{"compound": "CrB-type BNi", "system": "carbon at the boron position (C_B), 8.33% C", "method": "PBEsol", "DOS near EF (about ±0.4 eV) [states/eV per atom]": 0.355}
{"compound": "MgSc3Se8Y3", "space_group": "R-3m", "method": "mBEEF", "DOS near EF (about ±0.4 eV) [states/eV per atom]": 0.299}
{"compound": "Ti4Nb3C3N4", "space_group": "I4mm", "method": "optPBE-vdW", "DOS near EF (about ±0.4 eV) [states/eV per atom]": 0.413}
{"compound": "Hf3Mn2Ir", "space_group": "P4/mmm", "method": "r²SCAN", "DOS near EF (about ±0.4 eV) [states/eV per atom]": 0.645, "spin polarization ratio near the Fermi energy [%]": -59.03, "largest atomic spin magnetic moment [μ_B]": 0.663}
{"compound": "AlB4Cr2V", "space_group": "Pmmm", "system": "iron at the chromium position (Fe_Cr), 1 in 8", "method": "r²SCAN", "DOS near EF (about ±0.4 eV) [states/eV per atom]": 0.365}
{"compound": "Nb2PdS6", "space_group": "C2/m", "method": "optB88-vdW", "DOS near EF (about ±0.4 eV) [states/eV per atom]": 0.169}
{"compound": "alpha′-CoFe", "system": "arsenic at the cobalt position (As_Co), 1 in 16", "method": "r²SCAN", "DOS near EF (about ±0.4 eV) [states/eV per atom]": 0.523, "spin polarization ratio near the Fermi energy [%]": -50.03, "total spin magnetic moment of the cell [μ_B]": 75.23, "largest atomic spin magnetic moment [μ_B]": 3.082}
{"compound": "Hf2TaNbC4", "space_group": "I4/mmm", "method": "HSE06", "DOS near EF (about ±0.4 eV) [states/eV per atom]": 0.223}
{"compound": "Cu2MgPdSc4", "space_group": "R-3m", "system": "indium at the palladium position (In_Pd), 1 in 4", "method": "HSE06", "DOS near EF (about ±0.4 eV) [states/eV per atom]": 0.609}
{"compound": "L12 InNi3", "system": "aluminum at the indium position (Al_In), 1 in 8", "method": "HSE06", "DOS near EF (about ±0.4 eV) [states/eV per atom]": 0.322, "spin polarization ratio near the Fermi energy [%]": -16.99, "total spin magnetic moment of the cell [μ_B]": 11.26, "largest atomic spin magnetic moment [μ_B]": 0.602}
{"compound": "OSU", "space_group": "P4/nmm", "method": "optPBE-vdW", "remark": "doubtful", "DOS near EF (about ±0.4 eV) [states/eV per atom]": 1.720, "spin polarization ratio near the Fermi energy [%]": 91.20}
{"compound": "Co2Hf5Zr", "space_group": "Cm", "method": "r2SCAN+rVV10", "DOS near EF (about ±0.4 eV) [states/eV per atom]": 1.111, "mixing energy relative to Zr3Co and Hf3Co in the Cmcm structure [meV/atom]": 2.764}
{"compound": "Ta2Te3", "system": "iodine at the tellurium position (I_Te) (site 1 of 3) in a sheet, 1 in 18", "method": "PBEsol", "DOS near EF (about ±0.4 eV) [states/eV per atom]": 0.358}
{"compound": "IrPd2Te6", "space_group": "P-31m", "system": "neutral vacancy on the tellurium sublattice (V_Te), 27-atom cell", "method": "BEEF-vdW", "DOS near EF (about ±0.4 eV) [states/eV per atom]": 0.468}
{"compound": "PtSe8Sn2Ta", "space_group": "Pm", "method": "v2-sregTM", "DOS near EF (about ±0.4 eV) [states/eV per atom]": 0.233}
{"compound": "Ti3SnC", "space_group": "Cmcm", "system": "neutral Ti vacancy (15-fold site), 30-atom cell", "method": "r2SCAN+rVV10", "DOS near EF (about ±0.4 eV) [states/eV per atom]": 0.680}
{"compound": "Ir3Ru", "space_group": "I4/mmm", "system": "platinum at the iridium position (Pt_Ir) (site 2 of 2), 1 in 24", "method": "r²SCAN", "DOS near EF (about ±0.4 eV) [states/eV per atom]": 0.871}
{"compound": "Pt5Zn3", "space_group": "Cmmm", "system": "mercury at the zinc position (Hg_Zn) (next to 8 Pt and 4 Zn), 16.7% Hg", "method": "OFR2", "DOS near EF (about ±0.4 eV) [states/eV per atom]": 0.546}
{"compound": "NbS8SnW2", "space_group": "P3m1", "system": "bismuth at the tungsten position (Bi_W) (site 2 of 2), 1 in 6", "method": "MS1", "DOS near EF (about ±0.4 eV) [states/eV per atom]": 0.317}
{"compound": "AuHfIn", "space_group": "P-6m2", "system": "silver at the gold position (Ag_Au), 1 in 12", "method": "HSE06", "remark": "doubtful", "DOS near EF (about ±0.4 eV) [states/eV per atom]": 0.376}
{"compound": "As4La2ScZr", "space_group": "P2/m", "system": "neutral vacancy on the lanthanum sublattice (V_La) (site 1 of 2), 32-atom cell", "method": "BEEF-vdW", "DOS near EF (about ±0.4 eV) [states/eV per atom]": 0.218}
{"compound": "Al4Cu5", "space_group": "I4/mmm", "system": "palladium at the copper position (Pd_Cu) (next to 4 Al and 8 Cu), 1 in 15", "method": "optB88-vdW", "DOS near EF (about ±0.4 eV) [states/eV per atom]": 0.268}
{"compound": "Al5W", "space_group": "P6322", "system": "arsenic at the aluminum position (As_Al) (site 2 of 3), 1 in 40", "method": "N12", "DOS near EF (about ±0.4 eV) [states/eV per atom]": 0.225}
{"compound": "IrRh", "space_group": "R-3m", "system": "neutral vacancy on the rhodium sublattice (V_Rh), 32-atom cell", "method": "PBEsol", "DOS near EF (about ±0.4 eV) [states/eV per atom]": 1.165}
{"compound": "BaIr2Sn2", "space_group": "Cmme", "system": "gallium at the tin position (Ga_Sn) (4-fold site), 1 in 12", "method": "r2SCAN-L", "DOS near EF (about ±0.4 eV) [states/eV per atom]": 0.571}
{"compound": "AgMgPd2", "space_group": "P4/mmm", "system": "gold at the palladium position (Au_Pd), 1 in 16", "method": "PBEsol", "remark": "doubtful: the average over energy may be far from the value at the Fermi level itself, and can even change the other way", "DOS near EF (about ±0.4 eV) [states/eV per atom]": 0.353}
{"compound": "Mg6Y2Zr", "space_group": "P6/mmm", "system": "neutral hydrogen interstitial (H_i), 27-atom cell", "method": "HISS", "DOS near EF (about ±0.4 eV) [states/eV per atom]": 0.592}
{"compound": "AuCaSr2", "space_group": "Cmcm", "system": "sodium at the calcium position (Na_Ca), 1 in 6", "method": "LAK", "DOS near EF (about ±0.4 eV) [states/eV per atom]": 0.840}
{"compound": "1T-NbS2", "system": "silicon at the sulfur position (Si_S), 12.5% Si", "method": "LDA+SOC", "DOS near EF (about ±0.4 eV) [states/eV per atom]": 0.518}
{"compound": "Zr2Ti3NbN6", "space_group": "P3m1", "system": "Bi substituting for Zr (site 1 of 2), 1 in 8", "method": "PBEsol", "DOS near EF (about ±0.4 eV) [states/eV per atom]": 0.388}
{"compound": "Ag3Al4", "space_group": "R3", "system": "neutral Al interstitial, 28-atom cell", "method": "PBEsol", "DOS near EF (about ±0.4 eV) [states/eV per atom]": 0.325}
{"compound": "Co4Fe3Si", "space_group": "I4/mmm", "system": "neutral vacancy on the cobalt sublattice (V_Co), 32-atom cell", "method": "r2SCAN+rVV10", "DOS near EF (about ±0.4 eV) [states/eV per atom]": 0.307, "spin polarization ratio near the Fermi energy [%]": -4.60, "total spin magnetic moment of the cell [μ_B]": 60.36, "largest atomic spin magnetic moment [μ_B]": 3.166}